Simulation summary

amorphous tin zinc oxide (Sn:Zn = 1:2 in atomic ratio) with interstitial hydrogen, mean over samples | DD-PBE0 (remark: a learned potential made the glass; not checked against measurements) | charge transition level ε(+1/-1) below the CBM using the lowest-energy site of each charge state (-1 state restricted to the hydride) -0.42 eV